When an O self-interstitial (O_{i}) in bixbyite In2O3 (charge +1, spin 1/2, about C1 symmetry, nucleus: In with 6 O at 2.08 to 2.26 Å, 2.18 Å from the atom with the most spin) is calculated with r2SCAN on HSE06 geometries (remark: the isotropic part lacks core polarization), the isotropic part of the ¹¹⁵In hyperfine interaction is -45.9 MHz and the axial component of the ¹¹⁵In hyperfine tensor, (A∥ − a_iso)/2 is -1.43 MHz.
When the vacancy–Li complex (V_{O}–Li_{Zn}) in InGaZnO4 (space group P2/m, no. 10) (Ga and Zn ordered in rows, charge 0, spin 1/2, on the O site with 3 In and 1 Zn at a mean 2.12 Å, about Cs symmetry, nucleus: In with 6 O at 2.14 to 2.21 Å, 5.79 Å from the atom with the most spin) is calculated with PBEsol on HSE06 geometries (remark: this charge is never the stable one; the isotropic part lacks core polarization), the isotropic part of the ¹¹⁵In hyperfine interaction is 87.2 MHz and the axial component of the ¹¹⁵In hyperfine tensor, (A∥ − a_iso)/2 is 0.46 MHz.
We ran PBEsol on HSE06 geometries on the In–B complex (In_{Si}–B_{Si}) in Si (charge -1, spin 1/2, about C3v symmetry, nucleus: In with 1 B at 2.46 Å and 3 Si at 2.56 Å, part of the defect, 2.46 Å from the atom with the most spin) (remark: the isotropic part lacks core polarization) and found that its isotropic part of the ¹¹⁵In hyperfine interaction is 27.2 MHz and its axial component of the ¹¹⁵In hyperfine tensor, (A∥ − a_iso)/2 is 55.2 MHz.